{"compound": "θ-Al2O3", "space_group": "C2/m, #12", "system": "V_Al, charge -2, spin 1/2, on the Al site with 4 O at a mean 1.77 Å, about Cs symmetry, nucleus: Al with 4 O at 1.73 to 1.77 Å, 3.18 Å from the atom with the most spin", "method": "DFT-HSE06", "remark": "the isotropic part lacks core polarization", "²⁷Al principal hyperfine constant Aii (smallest in magnitude) [MHz]": 0.72, "intermediate-magnitude principal value of the ²⁷Al hyperfine tensor [MHz]": -1.06, "largest-magnitude principal component of A(²⁷Al) [MHz]": -1.11}